Calculations on the (100) surface of CaAg2GeS4 (I222) (10.2 Å film) with rev-vdW-DF2 yield an electron affinity (EA) of 4.83 eV. Calculations on the (100) surface of GaAl2PSb2 (Imm2) (4.2 Å film) with MS1 yield an electron affinity (EA) of 3.61 eV. With vdW-DF3-opt2, we obtain for the (010) face of BiO4Y (C2/c) (16.6 Å thick) an electron affinity (EA) of 6.31 eV. With MS1, we obtain for the (010) surface of BeHgZnTe3 (Imm2) (4.3 Å film) an electron affinity (EA) of 3.35 eV. With PBEsol+D4, we obtain for a two-dimensional crystal of AuInTe2 (Pccm) (4 ML) an electron affinity (EA) of 4.71 eV. Calculations on the (001) face of CuKS (Pnma) (9.3 Å thick) with PBEsol yield an electron affinity (EA) of 2.48 eV. With r2SCAN, we obtain for the (010) surface of Zn3SeTe2 (Cc) (12.6 Å film) an electron affinity (EA) of 3.47 eV. Calculations on the (010) face of Be2HgSe4Zn (Cm) (9.7 Å thick) with HSE06 yield an electron affinity (EA) of 3.55 eV.